Computed values

Calculations on SnCr2NiO6 (No. 146) with BEEF-vdW yield a largest on-site spin moment of 2.837 μ_B.
Calculations on MnAu2SiS3Te (No. 8) with r²SCAN yield a largest on-site spin moment of 4.296 μ_B.
Calculations on Ta2CuO6 (No. 65) with HLE17 yield a largest on-site spin moment of 0.590 μ_B.
Calculations on AgMnF6 (No. 148) with LDA yield a largest on-site spin moment of 2.399 μ_B.